HISS run on V_S + 2H defect close to the a-HfO2/1L-WS2 interface, 1.5 Å into the monolayer WS2 from interface 1 (remark: one site in one model; one charge is only metastable; its depth differs with its charge; the same calculation in HSE06 missed its lab check) finished: ε(0/-1) − E_VBM (monolayer WS2) = 2.26 eV